Computed values

We ran HSE06 on N_O point defect close to the interface of amorphous SiO₂ on amorphous InGaZnO₄ (at a depth of 6.5 Å in amorphous InGaZnO₄ from interface 1, with 1 Ga, 1 In and 1 Zn nearest neighbors) (remark: one site in one model; a metastable level; the glass itself may hold the carrier; this method missed its lab check; includes rebonding) and found that its charge transition level above the a-InGaZnO₄ VBM for 0 → -1, at the fixed geometry of the initial charge state is 3.40 eV, its Franck-Condon relaxation energy in charge state -1 after the vertical transition from 0 is 1.62 eV, its charge transition level above the a-InGaZnO₄ VBM for -1 → 0, at the fixed geometry of the initial charge state is 0.39 eV, its Franck-Condon relaxation energy in charge state 0 after the vertical transition from -1 is 1.40 eV and its ΔQ (0/-1) is 10.0 amu^½ Å.